Computed values

We ran r2SCAN on titanium at the coincidence-lattice interface of ruthenium (0001) with the nitrogen-terminated (111) face of TiN (solute substitution for Ru at a distance of 0.5 Å from the interface plane, one solute per 1.01 nm², 16:13 surface-cell coincidence, 13.9° rotation, strain on TiN 0.3% and 0.3%) (remark: not checked against measurements; an idealized interface, with no sites tried inside the TiN) and found that its solute binding energy relative to a substitutional site in bulk Ru, negative if bound is -1.45 eV. We ran r2SCAN on copper segregated at the Ru(0001)∥Ta-terminated WC-type TaN(0001) coincidence interface (one impurity atom per 1.01 nm², near-coincidence match of 16:13 surface cells, in-plane rotation 13.9°, misfit accommodated by straining TaN 2.2% and 2.2%) (remark: not checked against measurements; an idealized interface, with no sites tried inside the TaN) and found that its lowest segregation energy, referenced to a substitutional site in bulk Ru (negative values favour segregation) is -0.73 eV. We ran r2SCAN on Mg impurity at the (11-21) symmetric tilt boundary with [1-100] tilt axis in hexagonal close-packed Ru (Ru substitutional site, 1.9 Å off the boundary plane, 1 solute/0.84 nm²) (remark: this method missed its lab check) and found that its solute binding energy relative to a substitutional site in bulk Ru, negative if bound is -0.41 eV. We ran RPBE on Al at the coincidence interface of Ru(0001) with β-Si3N4(0001) (one solute atom per 1.58 nm², matched at 25:3 surface cells, rotated by 30°, Si3N4 strained by 2.6% and 2.6%) (remark: not checked against measurements; an idealized interface, with no sites tried inside the Si3N4) and found that its lowest segregation energy, referenced to a substitutional site in bulk Ru (negative values favour segregation) is -0.86 eV.